Crystal & System & Method & Remark & min E_seg vs. substitutional solute in bulk Cu (E_seg < 0: segregation favored) [eV] \\
\hline
Fe at the Σ5 symmetric tilt grain boundary on the (310) plane with [001] tilt axis in fcc Cu & 0.81 nm² per solute atom & DFT-PBEsol & the same calculation in r2SCAN missed its lab check & -0.11 \\